formula  method  remark  result
the reaction HBr* → Br* + H* on Mo(110)  harmonic transition-state theory on RPBE//rev-vdW-DF2  the saddle is mainly another motion than the bond's breaking  log10 of the forward rate constant in s⁻¹ at 200 °C 13.0; log10 of the forward rate constant in s⁻¹ at 300 °C 13.1; log10 of the forward rate constant in s⁻¹ at 400 °C 13.1; log10 of the reverse reaction rate per site in s⁻¹ at unit coverages and 300 °C -7.8; base-10 logarithm of the reactive sticking coefficient at 300 °C -2.4
the reaction CH3C(C)C(C)CH2* → CH2C(C)C(C)CH2* + H* on Ru(10-15)  harmonic transition-state theory on optB88-vdW//rev-vdW-DF2  the same calculation in rev-vdW-DF2 missed its lab check on barriers  log10 of the forward rate constant in s⁻¹ at 200 °C 5.0; log10 of the forward rate constant in s⁻¹ at 300 °C 6.4; log10 of the forward rate constant in s⁻¹ at 400 °C 7.3; log10 of the reverse reaction rate per site in s⁻¹ at unit coverages and 300 °C 4.5